- Ni6O7 (space group #2): DFT (r2SCAN) D_calc 6.32 g cm⁻³, energy above the convex hull of competing phases 49 meV per atom, atomisation energy per atom 4.78 eV/atom